Computed values

| Crystal | Symmetry | Functional | Result |
|---|---|---|---|
| La₅MgIn₆ | Immm | r²SCAN | g(EF) 0.58 per eV per atom |
| YZnAlGe₂ | P3m1 | r²SCAN | (ρλ)_max (worst transport axis) 81.3 ×10⁻¹⁶ Ω m² |
| FeUO₄ | Pca2₁ | r2SCAN+U | highest spin moment in any atom-centred sphere 3.41 μB; E(best non-AM order) − E(best AM order) -1.7 meV per magnetic atom |
| C₁₇H₁₁N₃ | P-1 | r2SCAN+SOC | valence-band spin-splitting energy 0.00 meV; linear spin-splitting coefficient for holes 0.00 eV Å; spin-splitting energy ΔE (CB) 0.00 meV; linear spin-splitting coefficient of the conduction band 0.00 eV Å |